Calculated properties

| formula | symmetry | theory | calculated band-gap energy [eV] | expt. |
|---|---|---|---|---|
| Rb$_2$NaCaBiSe | P4/nmm | DFT-HSE06 | 1.67 | - |
| Mg$_2$Cu | Fddd | DFT-r2SCAN | 0.00 | band gap 0 eV (metallic, no gap) |